First-principles data

diamond cubic Si (Fd-3m), S on Si's site next to interstitial O, charge +1, C1 symmetry, local vibrational mode: the 2nd highest of 2, mainly a stretch of Si-O by r2SCAN meta-GGA → harmonic frequency 643 1/cm, harmonic frequency calculated in the 64-atom host supercell with one k-point 648 1/cm, harmonic vibrational frequency with ¹⁸O substituted for ¹⁶O at the defect O atom 639 1/cm
monoclinic Ga2O3, S-Be pair (S_O–Be_Ga), charge +3, at a 6-fold site of Ga and a 4-fold site of O, C1 but nearly Cs symmetry, local vibrational mode: the 3rd highest of 3 by RPBE at r2SCAN's lattice (remark: its lab check passed, but had no case like this; the structure may be metastable in r2SCAN; may lie within the host's longitudinal optical band) → harmonic frequency 853 1/cm